r²SCAN+rVV10 gives C14H12Cl2F3NO5 (P1) an energy above the convex hull of 264 meV/atom, a cohesive energy of 4.85 eV atom⁻¹ and a calculated density of 1.74 g/cm3.